Crystal & Space group & Case & observed & Method & Result \\
\hline
LaAs$_2$P$_3$ & P2$_1$/m, no. 11 & - & - & r2SCAN+rVV10 & mass per unit volume 4.82 g/cc; energy relative to competing phases 6 meV/atom; E$_{coh}$ 4.17 eV/atom; electronic DOS g(E$_F$) 0.03 per eV per atom \\
Be$_8$Si$_8$Sb$_{15}$As & C2, no. 5 & - & - & HSEsol & mass per unit volume 4.86 g/cc; energy relative to competing phases 32 meV/atom \\
Cs2KSb2Cl9 & P-3m1 & - & - & r2SCAN+rVV10 & mass per unit volume 3.27 g/cc; energy relative to competing phases 22 meV/atom; E$_{coh}$ 3.09 eV/atom \\
InSb2Se & P4/mmm & - & - & DFT-PBEsol & mass per unit volume 6.81 g/cc; energy relative to competing phases 76 meV/atom; electronic DOS g(E$_F$) 0.49 per eV per atom \\
Ga$_2$Fe$_3$Mn & Cmmm, no. 65 & - & - & DFT (r2SCAN) & mass per unit volume 7.83 g/cc; energy relative to competing phases 74 meV/atom; E$_{coh}$ 3.91 eV/atom; electronic DOS g(E$_F$) 0.48 per eV per atom \\
Ca2Pd6Sb & C2/m & - & - & DFT (r2SCAN) & mass per unit volume 8.13 g/cc; energy relative to competing phases 30 meV/atom; E$_{coh}$ 4.11 eV/atom; electronic DOS g(E$_F$) 0.46 per eV per atom \\
InPd$_7$Sm$_8$Sb$_{16}$ & I-4m2, no. 119 & - & - & DFT-PBEsol & mass per unit volume 8.88 g/cc; energy relative to competing phases 10 meV/atom; electronic DOS g(E$_F$) 0.54 per eV per atom \\
Mg$_6$GeO$_8$ & Fm-3m, no. 225 & - & - & r2SCAN+rVV10 & mass per unit volume 3.93 g/cc; energy relative to competing phases 14 meV/atom; E$_{coh}$ 5.34 eV/atom \\
SnTiO$_4$ & Cmmm, no. 65 & - & - & r2SCAN+U & mass per unit volume 5.66 g/cc; energy relative to competing phases 20 meV/atom \\
BaSiO$_3$ & P-1, no. 2 & - & BaSiO3 (monoclinic): density = 4.4 g/cm³ & DFT (r2SCAN) & mass per unit volume 4.37 g/cc; energy relative to competing phases 28 meV/atom; E$_{coh}$ 6.26 eV/atom \\
Ag$_2$BeSiS$_4$ & I$\bar{4}$, no. 82 & - & - & r2SCAN+rVV10 & mass per unit volume 4.19 g/cc; energy relative to competing phases -4 meV/atom; E$_{coh}$ 4.08 eV/atom \\
VYO$_3$ & Pnma, no. 62 & - & - & r2SCAN+U+rVV10 & mass per unit volume 5.57 g/cc; energy relative to competing phases -62 meV/atom \\
Y$_2$Ba$_2$O$_5$ & C2/m, no. 12 & - & - & DFT (r2SCAN) & mass per unit volume 5.65 g/cc; energy relative to competing phases 57 meV/atom; E$_{coh}$ 6.28 eV/atom \\
RbSc3Se4 & P63/mmc & - & - & r2SCAN+rVV10 & mass per unit volume 4.76 g/cc; energy relative to competing phases 17 meV/atom; E$_{coh}$ 4.88 eV/atom; electronic DOS g(E$_F$) 0.46 per eV per atom \\
In$_2$AsTe & P4/mmm, no. 123 & - & - & DFT (r2SCAN) & mass per unit volume 6.78 g/cc; energy relative to competing phases 202 meV/atom; E$_{coh}$ 2.72 eV/atom; electronic DOS g(E$_F$) 0.22 per eV per atom \\
Be7Sn9As16 & I-4 & - & - & r2SCANh & mass per unit volume 5.26 g/cc \\
SnCdAg$_2$Te$_4$ & I-42m, no. 121 & - & - & r2SCAN+rVV10 & mass per unit volume 5.95 g/cc; energy relative to competing phases 24 meV/atom; E$_{coh}$ 2.84 eV/atom \\
Ni$_3$Mg$_2$O$_8$ & C2/m, no. 12 & - & - & r2SCAN+U & mass per unit volume 4.68 g/cc; energy relative to competing phases 74 meV/atom \\
Th4GeSb3 & P2/c & - & - & DFT (r2SCAN) & mass per unit volume 9.02 g/cc; energy relative to competing phases 2 meV/atom; E$_{coh}$ 5.49 eV/atom; electronic DOS g(E$_F$) 0.53 per eV per atom \\
Na2ZnV2O7 & P-421m & - & - & DFT (r2SCAN) & mass per unit volume 3.14 g/cc; energy relative to competing phases 12 meV/atom; E$_{coh}$ 5.08 eV/atom \\
CdSe & Fm-3m, no. 225 & - & CdSe (P63mc): density = 5.66 g/cm³, cohesive energy = 484 kJ/mol (heats of formation) & r2SCAN+rVV10 & mass per unit volume 7.03 g/cc; E$_{coh}$ 2.68 eV/atom; electronic DOS g(E$_F$) 0.043 per eV per atom \\
Y3ScO & Pm-3m & no spin & - & r2SCAN+rVV10 & mass per unit volume 4.75 g/cc; E$_{coh}$ 5.23 eV/atom; electronic DOS g(E$_F$) 1.394 per eV per atom \\
Sc3Ir & Pnma & - & - & DFT (r2SCAN) & mass per unit volume 6.35 g/cc; energy relative to competing phases 36 meV/atom; E$_{coh}$ 5.47 eV/atom; electronic DOS g(E$_F$) 0.59 per eV per atom \\
MoZn$_{35}$O$_{36}$ & P3m1, no. 156 & - & - & DFT (r2SCAN) & mass per unit volume 5.71 g/cc; energy relative to competing phases 41 meV/atom; E$_{coh}$ 3.81 eV/atom; electronic DOS g(E$_F$) 0.04 per eV per atom \\
Al$_5$Co$_2$Ta & I4/mmm, no. 139 & - & - & DFT (r2SCAN) & mass per unit volume 6.70 g/cc; energy relative to competing phases 25 meV/atom; E$_{coh}$ 4.84 eV/atom; electronic DOS g(E$_F$) 0.14 per eV per atom \\
CaZr4S8 & R-3m & - & - & r2SCAN+rVV10 & mass per unit volume 3.65 g/cc; energy relative to competing phases 6 meV/atom; E$_{coh}$ 5.82 eV/atom; electronic DOS g(E$_F$) 0.35 per eV per atom \\
IrCo$_2$ & Cmcm, no. 63 & - & - & r2SCAN+rVV10 & mass per unit volume 14.25 g/cc; energy relative to competing phases 44 meV/atom; E$_{coh}$ 5.82 eV/atom; electronic DOS g(E$_F$) 0.86 per eV per atom \\
VOCl & Pmmn & - & density = 3.44 g/cm³ (FeOCl type, 298 K, pycnometer) & r2SCAN+U+rVV10 & mass per unit volume 3.46 g/cc; energy relative to competing phases -27 meV/atom \\
AlW$_3$V$_4$ & Pmmm, no. 47 & - & - & DFT (r2SCAN) & mass per unit volume 11.29 g/cc; energy relative to competing phases 51 meV/atom; E$_{coh}$ 5.91 eV/atom; electronic DOS g(E$_F$) 0.62 per eV per atom \\
Ta4NiGa & P4/mcc & - & - & DFT (r2SCAN) & mass per unit volume 14.60 g/cc; energy relative to competing phases -6 meV/atom; E$_{coh}$ 6.84 eV/atom; electronic DOS g(E$_F$) 0.50 per eV per atom \\
cuprostibite (Cu$_2$Sb) & - & - & density = 8.42 g/cm³ (cuprostibite, calculated from cell, natural mineral, X-ray) & DFT (r2SCAN) & mass per unit volume 8.53 g/cc; E$_{coh}$ 3.41 eV/atom; electronic DOS g(E$_F$) 0.273 per eV per atom \\
Al$_2$Sr$_5$F$_{16}$ & Ccce, no. 68 & - & - & r2SCAN+rVV10 & mass per unit volume 4.09 g/cc; energy relative to competing phases 1 meV/atom; E$_{coh}$ 5.54 eV/atom \\